We ran LAK on r2SCAN geometries on a Ga atom (bonded to 5 O; 2.61 Å from the defect) at interstitial H (charge +1; as a hydroxyl; nearest metals Ga at 2.5 Å, Ga at 2.6 Å, Ga at 2.7 Å, In at 2.8 Å and Zn at 2.8 Å) in amorphous InGaZnO4 (cooled at 270 K/ps) (remark: such values missed their lab check; a learned potential made the glass) and found that its ⁷¹Ga NMR quadrupolar coupling parameter C_Q is -33.2 MHz.